CsKIn2F6 (R3) / DFT (r2SCAN) / hole mass (harmonic mean over directions): 1.851 m_e
HfZrTi2Pd4Cu4Ga4 (I-42m), at 2.5 GPa / DFT (r2SCAN) / calculated band gap: 0.00 eV
cubic GaAl3Hg4Co4Rh4 (P-43m), pressure: 3 GPa / DFT-PBEsol / lattice constant a: 6.073 Å / density: 11.87 g/cm³ / mean distance to the nearest neighbour: 2.626 Å / shortest distance from Rh to its first shell of neighbours: 2.628 Å / longest distance from Rh to its first shell of neighbours: 2.631 Å / change in volume: -1.559 %
monoclinic C8H10N2 (P21/c), pressure: 2 GPa / TASK / hole mass (harmonic mean over directions): 1.470 m_e
orthorhombic In2Bi2AgAu3 (Fmmm) / hybrid DFT (HSE06) (remark: doubtful: it includes the strain energy of another functional's geometry) / energy relative to the Pmmm order: -17.69 meV/atom
orthorhombic CuNiCoZr (Pmmm) / DFT (r2SCAN) / calculated band gap: 0.00 eV
Rb2BaZn2S4 (C2/m) / DFT-PBEsol / elastic Debye temperature: 213.0 K
hexagonal Co6TiGe6 (P6/mmm), ε_[11-20] = -2%, uniaxial / DFT (r2SCAN) / volume: 12.5 Å³ per atom
tetragonal ordered Hf0.5Ti0.5S2 (I-4) / PET-MAD-S 1.6+D3(BJ) (machine-learned potential) (remark: without LO-TO splitting) / highest zone-center phonon: 406 cm⁻¹
trigonal WInLaO6 (P312) / DFT (r2SCAN) / calculated smallest direct gap: 3.205 eV
orthorhombic ordered TiCl1.5Br1.5 (Amm2) / r2SCAN+D3(BJ) / formation energy: -1.78 eV per atom
H5AsCl2 (Imm2) / r2SCAN+D3(BJ) / calculated smallest direct gap: 5.604 eV